Computed values

According to ωB97M-V//ωB97X-D3(BJ), gaseous WCl5(SH) (name: pentachloro(sulfanyl)tungsten) has a W(5d) character of the attached electron's orbital at the anion's equilibrium geometry of 65 %, a Cl(3p) character of the attached electron's orbital at the anion's equilibrium geometry of 30 % and an RMS radius of the excess-electron orbital in the relaxed anion of 1.8 Å.

At the DFT-r2SCAN level, a Ga atom (bonded to 4 O; 2.70 Å from the defect) at interstitial H (charge -1; as H on metal; nearest metals In at 1.7 Å, Zn at 2.5 Å, Ga at 2.7 Å, Ga at 2.7 Å and Ga at 3.6 Å) in amorphous InGaZnO4 (cooled at 3 K/ps) (remark: such values missed their lab check; a learned potential made the glass; usually not the lowest form at this charge; includes a lasting rearrangement of the glass) shows a ⁷¹Ga quadrupole coupling C_Q (eQV_zz/h) of 35.6 MHz and a quadrupolar asymmetry parameter η$_{Q}$ of 0.26.

At the DFT-r2SCAN level, a (01$\bar{1}$2) slab of aluminum nitride (AlN) (#186) (wurtzite phase, slab thickness 18.3 Å, relaxed with 1×1 periodicity, corrugated cut with an interlock depth of 0.61 Å, N termination on both sides, Al at a depth of 1.29 Å from the outermost atom on one face) (remark: may depend on the slab's thickness) shows an outward relaxation relative to the bulk-terminated position of 0.01 Å, an in-plane displacement from the bulk position of 0.13 Å, a net Bader charge of 1.88 e, a nearest Al–N separation of 1.842 Å and an on-site magnetic moment m of 0.06 μ_B.

According to r²SCAN+rVV10//rev-vdW-DF2, loss of one H from AlH$_{2}$(N(CH$_{3}$)$_{3}$)* to form AlH(N(CH$_{3}$)$_{3}$)* and H* on mixed Al/Co-terminated CoAl(110) (remark: the same calculation in rev-vdW-DF2 missed its lab check; the slab's lower magnetic state isn't used) has an activation energy from the adsorbed reactant of 0.01 eV.

At the RPBE//rev-vdW-DF2 level, the reaction Ta(N(CH3)2)4(NH3)* → Ta(N(CH3)2)4* + NH3* on N-terminated ε-TaN(10-11) shows an activation energy from the adsorbed reactant of 0.40 eV.

According to r²SCAN with semicore states, an O atom (bonded to 1 In and 2 Ga at 1.84 to 2.24 Å) in amorphous multicomponent oxide with In, Ga and Zn cations in a mole ratio of 1:3:2 (quenched structure 2, no defects) (remark: such values missed their lab check; a learned potential made the glass) has a C_Q(¹⁷O) of 6.11 MHz.

According to RPBE//rev-vdW-DF2, CH$_{3}$I(ads) → CH$_{3}$(ads) + I(ads) on Si-terminated CoSi$_{2}$(111) (remark: not checked against measurements) has a reaction energy for separately adsorbed reactants and products of -1.41 eV.

At the RPBE//rev-vdW-DF2 level, CH$_{3}$NCH* → CH$_{3}$N* + CH* on Al/Rh-terminated RhAl(110) shows an activation energy from the adsorbed reactant of 1.64 eV.

According to r²SCAN-D4/SMD//B3LYP-D4, the aqueous cleavage of the B-N bond of B(OH)2-NHB(NH2)2 (a cluster model of boron nitride) by H3PO4 (plus 3 explicit H2O, etchant conc. 1 M, proceeding associatively) (remark: this method missed its lab check; the change with temperature is unreliable) has a log10(k$_{Eyring}$/s⁻¹) per bond at 80 °C with 1 mol/L etchant of 6.3 and a log10(k$_{Eyring}$/s⁻¹) per bond at 160 °C with 1 mol/L etchant of 5.4.

According to HISS, fluorine interstitial (F_i) in a-In-Ga-Zn-O with In:Ga:Zn = 5:1:3 (average over sites, Fermi energy at the conduction band bottom, with respect to ½F$_{2}$) (remark: a learned potential made the glass; not checked against measurements) has a formation energy at charge -1 of -3.49 eV.

At the HSE06-D3(BJ)//r²SCAN+rVV10 level, the reaction Mo(C6H6)2 → Mo(C6H6)* + C6H6 at a full inhibitor layer of aniline (bound by aniline + OH* → C6H6N* + H2O; 4.5 per nm²) on amorphous Al2O3 with 7.2 OH per nm² (1.11 nm² cell) (remark: not checked against measurements; a structure isn't fully relaxed; a surface atom is drawn up, over an unknown barrier; from a constrained structure, not a true saddle; one patch of a glass that a learned potential made; the slab has a lower form) shows an apparent activation energy relative to the separated reactants of 9.31 eV, an energy barrier with respect to the adsorbed state of 9.93 eV and a shift of the transition-state energy by the inhibitor, inhibited less uninhibited surface, each at its best site of 8.50 eV.

According to HSE06-D3(BJ)//r²SCAN+rVV10, the reaction O-H* + Ru(tmm)(CO)3 → O-Ru(CO)3(tmm·H)* (Ru(tmm)(CO)3 = tricarbonyl(trimethylenemethane)ruthenium) at a full inhibitor layer of butylphosphonic acid (bound by BuPO3H2 + OH* → PC4H10O3* + H2O; 4.5 per nm²), less one molecule per cell, on hydroxylated monoclinic ZrO$_{2}$ ($\bar{1}$11) surface with a bridging OH density of 4.5 nm⁻² (supercell area of 1.33 nm²) (remark: not checked against measurements; the reference layer relaxed to a lower form) has a reaction energy from the separated reactants to the adsorbed products of 1.98 eV.

According to r²SCAN+rVV10 with HSE06 band edges, a carbon interstitial defect in α-germanium monoselenide (#62) (remark: a charge may not be stable; a lower state may be missing) has a (+/2+) charge transition level above the VBM of 0.23 eV and a (+/2+) charge transition level below the CBM of 1.13 eV.

At the optB88-vdW//r²SCAN+rVV10 level, the reaction [C5H7O2]* + HfCp(OMe)3 → OMe* + [C5H7O2]Hf(C5H5)(OMe)2* (HfCp(OMe)3 = (cyclopentadienyl)trimethoxohafnium) at a full inhibitor layer of acetylacetone (enol) (bound by Hacac → C5H7O2* + ½ H2; 2.7 per nm²) on bare W(110) (1.48 nm² cell) (remark: not checked against measurements) shows an apparent activation energy relative to the separated reactants of 1.63 eV, an energy barrier with respect to the adsorbed state of 2.42 eV and a reaction energy from the separated reactants to the adsorbed products of 0.60 eV.

According to PBEsol ΔSCF on HSE06 geometries, a Si atom (bonded to 4 C at 1.83 to 1.88 Å; 2.6 Å from the defect's centre; 5.1 Å into the 4H-SiC from the interface) at interstitial C (charge +1; spin moment 1 μB; 7.3 Å into the 4H-SiC from the interface) in a stack of SiO$_{2}$ layer on the 4H-SiC(11$\bar{2}$0) surface (remark: atoms' shifts narrowly missed their lab check; one small model of the interface; the frozen core made Si's shifts 12% too large in test molecules) has an initial-state Si 2p CLS vs. the mean line of the defect-free 4H-SiC interior of 0.45 eV and a total minus initial-state Si 2p core-level shift, both referenced to the mean line inside defect-free 4H-SiC of -0.08 eV.

At the r²SCAN+rVV10 level, the reaction [C4H9S]* + HfCl4 → Cl* + [C4H9S]HfCl3 at a full inhibitor layer of butanethiol (bound by BuSH → C4H9S* + ½ H2; 5.7 per nm²) on bare Ru(0001) (1.57 nm² cell) (remark: not checked against measurements; the separated products may be too high) shows a reaction energy including product desorption, relative to the separated reactants of 1.37 eV.

At the transition-state theory on r²SCAN+rVV10 level, the reaction O-H* + HfCp2Cl2 → O-Hf(C5H5)Cl2* + CpH (HfCp2Cl2 = dichlorobis(cyclopentadienyl)hafnium) at a full inhibitor layer of butanethiol (bound by BuSH + OH* → C4H9S* + H2O; 3.3 per nm²) on amorphous HfO2 with 6.7 OH per nm² (1.19 nm² cell, gas at 10 Pa) (remark: not checked against measurements; a surface atom is drawn up, over an unknown barrier; from a constrained structure, not a true saddle; one patch of a glass that a learned potential made; with estimated vibrations) shows a log10 of the forward prefactor in s⁻¹ at 250 °C, with the adsorbed state as the initial state of 11.6 and a log10 of the first-order rate constant for reaction of the adsorbed species, in s⁻¹, at 250 °C of -10.3.

At the detailed balance with unit sticking on r²SCAN+rVV10//rev-vdW-DF2 level, CH3CHO adsorbed on Ir(111) (remark: the same calculation in rev-vdW-DF2 missed its lab check on binding energies) shows a log10 of the rate constant for desorption in s⁻¹ at 200 °C of 6.3, a log10 of the rate constant for desorption in s⁻¹ at 300 °C of 8.3 and a log10 of the rate constant for desorption in s⁻¹ at 400 °C of 9.7.

According to r²SCAN + Landauer transport, interstitial O at the (211) twin boundary in θ-CuAl2 (2.71 solute atoms/nm²) (remark: this method missed its lab check on pure metals' clean boundaries; may include another fault beside the boundary; may not be converged) has an excess specific resistance relative to the clean boundary of 0.085 fΩ m², a resistance-area product of 0.999 fΩ m², a mean electron reflection probability of 48.7 % and a conductance per area from the Landauer formula of 0.4877 ×10¹⁵ S/m².

At the r²SCAN-D4/SMD//B3LYP-D4 with no outer waters and a literature proton hydration energy level, the aqueous equilibrium [GeCl4(OH)(H2O)]⁻ ⇌ [GeCl4(OH)2]²⁻ + H⁺ (remark: the same calculation in ωB97M-V/SMD missed its lab check; the method's mean absolute error on like measurements is 4.0 log units) shows a pK_a at 25 °C of 4.2.

According to DFT-HSE06, W-site Mo in free-standing 2H-WSe$_{2}$ single layer (remark: such sites, shapes and spins missed their lab check) has a total spin magnetisation (q = 0) of 0.0 μ_B, a d$_{NN}$(Mo–Se), q = 0 of 2.52 Å, a Bader charge of Mo for the defect in charge state 0 of 1.02 e, a total spin magnetisation (q = -1) of 1 μ_B, a d$_{NN}$(Mo–Se), q = -1 of 2.49 Å and a Bader charge of Mo for the defect in charge state -1 of 1.03 e.

According to transition-state theory on rev-vdW-DF2//r²SCAN+rVV10, hexanethiol adsorbed on a-SiO$_{2}$ with an OH site density of 4.1 sites/nm² (supercell area of 1.45 nm²) (remark: not checked against measurements; one patch of a glass that a learned potential made; the slab has a lower form) has an activation energy for molecular desorption from the Arrhenius equation at 250 °C of 0.87 eV, a base-10 logarithm of the rate constant for desorption of the intact molecule in s⁻¹ at 150 °C of 7.5, a base-10 logarithm of the rate constant for desorption of the intact molecule in s⁻¹ at 250 °C of 9.6, a base-10 logarithm of the rate constant for desorption of the intact molecule in s⁻¹ at 350 °C of 10.9 and a base-10 logarithm of the rate constant for desorption of the intact molecule in s⁻¹ at 450 °C of 11.8.

At the PW6B95-D3(BJ)//ωB97X-D3(BJ) level, the gas-phase silylation CoCp2 + SiH4 → Co(SiH3)Cp + CpH (remark: not checked against measurements; the saddle lies below the separated products; part of the path wasn't followed, so the barrier may be higher) shows a doublet TS enthalpy relative to isolated reactants (T = 298 K) of 128.3 kJ mol⁻¹.

At the B3LYP-D4/C-PCM with no outer waters level, [Ru(C$_{5}$H$_{8}$NO$_{2}$)(H$_{2}$O)$_{4}$]2+ in water (octahedral, doublet, ligand bound by 1 amine N and 1 carboxyl O; ligand, in any protonation state: L-prolinate) shows a bond length r(O-H) at the H bearing the most positive charge of 0.974 Å, a ZPVE of 627.5 kJ mol⁻¹ and a ruthenium coordination number (CN) of 6.

According to transition-state theory with Eckart tunneling on ωB97M-V//ωB97X-D3(BJ), the gas-phase reaction of Co(CO)$_{2}$(NO) with CH$_{4}$ giving the oxidative-addition product CoH(CH$_{3}$)(CO)$_{2}$(NO) (remark: this method missed its lab check on rates; spin-contaminated; may be far slower at low pressure) has a log₁₀ reaction probability per collision (100 °C, high-pressure limit) of -22.6, a log₁₀ reaction probability per collision (200 °C, high-pressure limit) of -18.7, a log₁₀ reaction probability per collision (300 °C, high-pressure limit) of -16.1 and a log₁₀ reaction probability per collision (400 °C, high-pressure limit) of -14.3.

At the RPBE//r²SCAN+rVV10 level, the etch step (*Si)3SiBr + Br2(g) → (*Si)2SiBr2 + *SiBr (Br2 breaking the Si-Si back bond) on Si(111):Br with one Br per top Si (cell area 1.15 nm²) (remark: not checked against measurements; an adsorbed atom ends beneath the surface) shows an energy of reaction at the most stable site found, referenced to the separated reactants of 4.31 eV.

At the DFT-r2SCAN level, Mo self-diffusion along the coincidence interface of Mo(001) with TiN(001) (surface cell ratio 8:9, misorientation 45°, ε1 = -0.7% and ε2 = -0.7% in TiN) (remark: this method missed its lab check; an idealized interface) shows a Q ∥ [010] (incl. any defect formation) of 2.13 eV, a Q ∥ [$\bar{1}$00] (incl. any defect formation) of 2.13 eV and a minimum activation energy over directions, referenced to bulk diffusion of -2.28 eV.

According to harmonic transition-state theory on r²SCAN+rVV10//rev-vdW-DF2, the reaction Ni(CH2CHCH2)* → Ni(CH2CCH2)* + H* on Ni-terminated δ-Ni2Si(100) (axes b < a < c) (remark: the same calculation in rev-vdW-DF2 missed its lab check on barriers; the barrier may be too low, as DFT didn't follow the whole path) has a log10 of the forward rate constant in s⁻¹ at 200 °C of 3.0, a log10 of the forward rate constant in s⁻¹ at 300 °C of 4.8, a log10 of the forward rate constant in s⁻¹ at 400 °C of 6.1 and a log10(k$_{rev}$/s⁻¹) at 300 °C, per site at unit coverages of 9.2.

According to DFT-PBEsol, rutile TiO2 ((110) film strained 25% of the way to the lattice of RhO2, space group Ima2, the ideal rutile cell's axes a ≤ b, single domain at 0 K and fixed strain) (remark: the same calculation in r2SCAN+rVV10 missed its lab check; its symmetry isn't settled; undoped rutile TiO2 comes out much too soft) has an out-of-plane differential permittivity averaged over fields from −1 to +1 MV/cm of 276, a P$_{ind}$ normal to the film (E = 1 MV/cm) of 24.33 μC/cm² and a stored energy density at an out-of-plane field of 1 MV/cm of 8.53 J/cm³.

At the scalar-relativistic LDA level, a free pair of neutral helium and palladium atoms (energies in the center-of-mass system, classical scattering by the repulsive branch of the lowest state identified) (remark: not checked against measurements) shows a momentum-transfer cross section at 100 eV of 1.49 Å², a momentum-transfer cross section at 300 eV of 0.787 Å², a momentum-transfer cross section at 1000 eV of 0.335 Å² and a momentum-transfer cross section at 3000 eV of 0.121 Å².

According to rev-vdW-DF2 with HSE06 band edges, Sb on Mo's site in 3R-MoS2 (R3m) (with the pure elements as reservoirs) (remark: not checked against measurements) has a formation energy for E$_{F}$ in the middle of the band gap of 5.13 eV and a ground-state defect charge for E$_{F}$ − E$_{V}$ = E$_{g}$/2 of -1 e.

At the r²SCAN+rVV10 with HSE06 band edges level, a hydrogen interstitial defect in gamma-indium monoselenide (remark: a lower state may be missing; unreliable, as a larger cell changes the relaxation energy greatly) shows a relaxation energy E$_{rel}$ (electron capture, initial charge 0) of 0.13 eV.